| Crystal | Case | Method | Remark | ¹⁷O quadrupole coupling C_Q (eQV_zz/h) [MHz] |
|---|---|---|---|---|
| Ga-Zn-O in the amorphous phase (Ga:Zn at. ratio 1:5) | O atom (bonded to 4 Zn; 2.70 Å from the defect) at an O vacancy holding one H (charge -1; as H on metal; the missing O was bonded to 1 Ga and 2 Zn; nearest metals Ga at 1.5 Å, Zn at 1.5 Å, Zn at 1.9 Å, Zn at 3.1 Å and Zn at 3.2 Å) | HSE06 on r²SCAN geometries | such values missed their lab check; a learned potential made the glass; it may ionize in a larger cell; metals trap two of the electrons, and in HSE06 such forms are almost never as stable as charge +1 | 2.02 |
| amorphous Ga-Zn oxide (Ga:Zn = 1:1) | O atom (bonded to 3 Ga and 1 Zn at 1.87 to 2.27 Å), defect-free, quenched sample 4 | LAK on r²SCAN geometries | such values missed their lab check; a learned potential made the glass | 2.93 |
| In-Zn-O in the amorphous phase (In:Zn at. ratio 5:1) | O atom (bonded to 3 In and 1 Zn; 3.47 Å from the defect) at two interstitial H from a split H2 (charge 0; as one H on metal and a hydroxyl; the metals nearest to either H are In at 1.8 Å, Zn at 2.3 Å, Zn at 2.4 Å, In at 2.8 Å and In at 2.8 Å) | HSE06 on r²SCAN geometries | such values missed their lab check; a learned potential made the glass; the sign means little, as η is near 1 | 1.48 |
| Ga-Zn-O in the amorphous phase (Ga:Zn at. ratio 2:1) | O atom (bonded to 2 Ga and 1 Zn; 3.17 Å from the defect) at interstitial H (charge -1; as H on metal; nearest metals Ga at 1.6 Å, Zn at 1.9 Å, Ga at 3.0 Å, Ga at 3.3 Å and Ga at 3.6 Å) | HSE06 on r²SCAN geometries | such values missed their lab check; a learned potential made the glass; usually not the lowest form at this charge; includes a lasting rearrangement of the glass | 4.77 |